First-principles data

Within HSE, the (11-20) surface of SrCu (R-3m) (4.3 Å film) (remark: doubtful) is found to have an electronic DOS in a window of about ±0.2 eV centered on the Fermi energy of 0.428 states/eV per atom.

Within HSE, a neutral Ge vacancy (VGe) in Sn3GeSi2 (I-4m2) (30-atom supercell) is found to have a calculated max. energy gap near EF of 0.297 eV and a calculated energy gap between occupied and unoccupied states of 0.000 eV.

Within r²SCAN, the (0 0 1) CuPtBiS3 surface (P2_12_12_1) (slab thickness = 12.5 Å) is found to have an electron affinity χ of 4.30 eV.

the (10-11) Pt2Sn3 surface (R-3c) (slab thickness = 11.1 Å) was studied in r2SCAN+SOC (remark: doubtful), where its electronic DOS in a window of about ±0.2 eV centered on the Fermi energy equals 0.509 states/eV per atom.

the (0 1 0) Hf3Rh2CuGaAl2 surface (Amm2) (slab thickness = 18.5 Å) was studied in PET-OMAD-S (machine-learned potential), where its specific surface energy equals 2.08 J m⁻².

A neutral Sn-on-Ge antisite (site 10 of 10) in SnGe5 (Cm) (36-atom cell, Ge-rich) was studied in GGA-PBEsol, where its E_f equals -0.18 eV.

Within r²SCAN, substitutional Cd on the Sn site (CdSn) in Pd5SnGe (P4/mmm) (sublattice concentration 1/4) is found to have an electronic DOS in a window of about ±0.4 eV centered on the Fermi energy of 0.236 states/eV per atom.

Within GGA-PBEsol, Ti substituting for Mn in MnCoNi2 (P4/mmm) (1 in 8) is found to have a substitutional energy of -1.45 eV.